{"compound": "2×1-reconstructed (100) face of silicon with each row consisting of identically oriented OH–Si–Si–H dimers", "system": "band of the rock of CH3 bonded to N (mixed with the rock of CH3 bonded to C; the higher in wavenumber of 2 such; 3 modes per cell) at the reacting site after the step O-H* + Hf(NEtMe)4 → O-Hf(NEtMe)3* + HNEtMe, 1.2 nm² per periodic cell", "method": "DFT (PBEsol)", "remark": "not checked against measurements; the product may have lower forms", "infrared intensity (per cell, field normal to the surface) [km/mol]": 26}
{"compound": "α-cristobalite SiO2(101) with a surface OCH3 density of 4.9 nm⁻²", "system": "band of the rock of CH3 bonded to O (16 modes per cell), 1.6 nm² per periodic cell", "method": "DFT (PBEsol)", "remark": "not checked against measurements", "infrared intensity (per cell, field normal to the surface) [km/mol]": 580}
{"compound": "β-Si3N4(0001) with 6.0 NH2 and 6.0 NH per nm²", "system": "band of the rock of NH2 bonded to Si (mixed with the rock of CH2 bonded to C and N; rock of CH3 bonded to C; the 3rd highest in wavenumber of 3 such; one mode per cell) at the reacting site after the step N-H* + Hf(NEtMe)4 → N-Hf(NEtMe)3* + HNEtMe, 1.5 nm² cell", "method": "r2SCAN+rVV10", "remark": "not checked against measurements; the product may have lower forms", "infrared intensity (per cell, field normal to the surface) [km/mol]": 8.4}